First-principles data

When GaAlAsP [I212121, no. 24] is calculated with r2SCAN, the computed VBM–CBM gap is 1.79 eV.
When a neutral O interstitial in BaSrHf2O6 [Cmmm] (30-atom cell, from the pure elements) is calculated with r2SCAN+D3(BJ)-ATM (remark: doubtful: it includes the strain energy of another functional's geometry), the formation enthalpy is 2.74 eV.
We ran r2SCAN on an In2Ga2AlP5(11-20) slab [R3m, no. 160] (6.0 Å thin film) and found that its valence band maximum below the vacuum level is 5.64 eV.
We ran PW91 on an ultrathin sheet of HfSeTe [P3m1, no. 156] (1-layer slab) and found that its E_vac − EF is 4.82 eV.
We ran HSE06@PBE on a neutral Hf-on-Zr antisite defect (HfZr) (site 1 of 2) in HfZr3O8 [I-42m, no. 121] (periodic cell with 24 atoms) and found that its computed widest band gap in the vicinity of the Fermi level is 6.227 eV and its computed energy gap between occupied and unoccupied states is 6.227 eV.
When a Ga substitutional on B (GaB) in Ni2B [I4/mcm, no. 140] (x_Ga = 12.5%) is calculated with PBEsol, the mean density of states in a window of roughly ±0.4 eV centred on EF is 0.688 states/eV per atom.
We ran mBJ on BeGeAsP [I212121, no. 24] and found that its CBM effective mass is 0.39 m_e.
When an ultrathin sheet of In2SeS [P-3m1, no. 164] (1-layer slab) is calculated with r2SCAN+D4 (remark: doubtful), the E_vac − E_CBM is 4.28 eV.
We ran r2SCAN on AgInI2 [I4/mcm] (remark: doubtful: it includes the strain energy of another functional's geometry) and found that its formation energy is -0.51 eV atom⁻¹.
When a CoNi2Cu(110) slab [Pmm2, no. 25] (4.0 Å thin film) is calculated with PBEsol, the magnetic moment is 0.76 μ_B/atom.
When a Ge substitutional on Si (GeSi) in Zr2Si [I4/mcm, no. 140] (1 out of 8) is calculated with PBEsol, the mean density of states in a window of roughly ±0.4 eV centred on EF is 0.569 states/eV per atom.
When RuNiSi2 [P21, no. 4] is calculated with MACE-MPA-0+D3(BJ) (machine-learned potential), the V/N is 11.8 Å³/atom.
We ran PBEsol on a neutral vacant Ga site (VGa) (site 2 of 2) in Ga2NbSbO8 [Cm, no. 8] (periodic cell with 36 atoms) and found that its mean radial displacement of the defect's first coordination shell (positive outward) is 0.128 Å and its maximum displacement of a host atom from its unrelaxed position is 0.330 Å.
When a Co substitutional on Ni (CoNi) (site 5 of 8) in Ni8GeSi3 [Pm, no. 6] (1 out of 16) is calculated with SevenNet-0 (machine-learned potential), the energy of substitution is 0.07 eV.
We ran PBEsol on an ultrathin sheet of PtS2 and found that its valence band maximum below the vacuum level is 6.36 eV.
When Sn2SSe3 [P21/m, no. 11] is calculated with PBE0@PBE, the computed minimum direct band gap is 2.144 eV.